Calculated properties

Task: estimate the r2SCAN result for the point defect V(W)⁰ (site 2 of 6) in HfTiW14 (space group Cmmm) (32-atom supercell, elemental reference states).
Answer: formation energy 4.41 eV

Task: estimate the rVV10 result for the point defect V(S)⁰ (site 3 of 5) in HfTi4S10 (space group P-3m1) (45-atom supercell, elemental reference states).
Answer: formation energy 2.10 eV

Q: What does HSE06 give for the point defect V(In)⁰ (site 1 of 3) in a sheet of In7GaSe8 (32-atom supercell, elemental reference states) (remark: doubtful: it includes the strain energy of another functional's geometry)?
A: The formation energy is 3.36 eV.

Task: estimate the LDA result for the point defect V(Ag)⁰ in AgCu2SbTe4 (space group I-42m) (40-atom supercell, elemental reference states) (remark: doubtful: it includes the strain energy of another functional's geometry).
Answer: formation energy 0.59 eV

Q: What does PET-OMat-S (machine-learned potential) give for a neutral Li vacancy in LiCa2RuO6 (space group P21/c) (40-atom cell, from the pure elements)?
A: The formation energy is 4.13 eV.

Task: estimate the PET-OMat-S+D3(BJ) (machine-learned potential) result for the point defect V(Se)⁰ (site 2 of 3) in Ga8Se3S5 (space group P3m1) (48-atom supercell, elemental reference states).
Answer: formation energy 2.37 eV

Q: What does LDA give for the point defect Cl(Tl)⁰ in TlO3Cl (space group R3m) (35-atom supercell, elemental reference states) (remark: doubtful: it includes the strain energy of another functional's geometry)?
A: The formation energy is 3.75 eV.

Q: What does HSE06 give for the point defect Ca(Ti)⁰ in CaTi2Ir2 (space group I4/mmm) (25-atom supercell, elemental reference states) (remark: doubtful: it includes the strain energy of another functional's geometry)?
A: The formation energy is 2.23 eV.